Computed values

- Hg2 S3 Te1 Zn2 [Cm, monoclinic]: SevenNet-0 (machine-learned potential) formation energy -0.4 eV/atom
- Al2 As1 Bi1 [I4̄2d, tetragonal]: PET-OMAD-S (machine-learned potential) formation energy -0.1 eV/atom
- Sr2CdSe3 [Immm]: GGA-PBEsol formation energy -1.5 eV/atom
- Bi1 Ga1 In3 P3 [Cm, monoclinic]: MACE-MPA-0 (machine-learned potential) formation energy -0.1 eV/atom